Calculated properties

Formula  Space group  System  Method  Remark  Substitutional energy [eV]
CrIr6Ti  #187  Fe-on-Ir substitution (site 2 of 2), sublattice concentration 1/18  GGA-PBEsol  -  0.55
B2CaCo3  #191  La-on-Ca substitution, sublattice concentration 1/6  TM  doubtful: it includes the strain energy of another functional's geometry  -0.37
NNi8  #225  Fe-on-Ni substitution (13-fold site), sublattice concentration 1/32  PET-OMat-S (machine-learned potential)  -  -0.31
Nb3Au2  I4/mmm  Y substituting for Au, 1 in 10  TM  doubtful: it includes the strain energy of another functional's geometry  0.84
NaLi2AsO4  Pmn21  P substituting for O (site 2 of 3), 1 in 16  r²SCAN+D3(BJ)  doubtful: it includes the strain energy of another functional's geometry  5.64
rhombohedral Ba2BiO6Ta  -  Sb-on-Bi substitution, sublattice concentration 1/4  vdW-DF-cx  doubtful: it includes the strain energy of another functional's geometry  0.40
Cu3Au-type Ir3Sc  -  Nb-on-Sc substitution, sublattice concentration 1/8  r2SCAN meta-GGA  -  -0.19
Pt3Ti5  #115  Co-on-Pt substitution (12-fold site), sublattice concentration 1/12  MACE-MPA-0 (machine-learned potential)  -  1.63
Cr3MgS8V  #160  Sn-on-Cr substitution, sublattice concentration 1/6  r2SCAN meta-GGA  -  1.08
GaGeMn  #129  Sn-on-Ge substitution, sublattice concentration 1/8  GGA-PBEsol  -  0.55
gamma-AlTi  #123  Ta-on-Ti substitution, sublattice concentration 1/16  GGA-PBEsol  -  0.29
InGaS3  P61  Se substituting for S (site 2 of 3), 1 in 18  MS1  doubtful: it includes the strain energy of another functional's geometry  0.18
Cd3ZnS3Se  Amm2  In substituting for Cd (next to 2 S and 2 Se), 1 in 12  r²SCAN+D4  doubtful: it includes the strain energy of another functional's geometry  0.94
Co2HfNiSi5  #156  Sn-on-Si substitution (site 5 of 5), sublattice concentration 1/20  rev-vdW-DF2  doubtful: it includes the strain energy of another functional's geometry  1.35
Ge2Si  #20  P-on-Ge substitution (site 2 of 3), sublattice concentration 1/32  MACE-MPA-0 (machine-learned potential)  -  -0.35
V4CrMn3  P4/mmm  Mo substituting for Cr, 1 in 4  r²SCAN+rVV10  -  0.17